First-principles data

amorphous InGaZnO4, O atom (of a hydroxyl; neighbours Ga at 2.02 Å (which has 5 O), In at 2.28 Å (6 O), In at 2.33 Å (5 O); H at 0.983 Å; 0.98 Å from the defect) at interstitial H (charge +1; as a hydroxyl; nearest metals In at 2.5 Å, In at 2.7 Å, In at 2.7 Å, Ga at 2.7 Å and Ga at 2.8 Å), 1 eV broadening, energy scale calibrated to ZnO's measured peak; r2SCAN with half a core hole (remark: such values missed their lab check; a learned potential made the glass); onset energy of the oxygen K-edge NEXAFS spectrum at the 0.25 Mb level 533.43 eV; centroid energy of the O K-edge absorption spectrum between 528 and 548 eV 539.96 eV; O K-edge NEXAFS peak position (1st of 3) 535.0 eV; energy of the 2nd of 3 peaks in the O K-edge XANES 539.2 eV; O K-edge XANES peak position (peak 3 of 3) 543.6 eV
α-cristobalite SiO2(101) surface with 2.4 trimethylsiloxy groups/nm² and 2.4 OH/nm², etch step (*O)Si(CH3)3 + HCl(g) → (*O)SiCl(CH3)2 + CH4(g) (HCl replacing CH3), 1.63 nm² slab cell; RPBE//r2SCAN+rVV10 (remark: not checked against measurements); adsorption energy E_ads prior to reaction, with negative values for exothermic adsorption 0.10 eV; energy of reaction between the separated reactants and the separated products -1.18 eV; energy of the adsorbed products relative to the separated reactants, before desorption -0.85 eV; E_des of the gaseous product -0.33 eV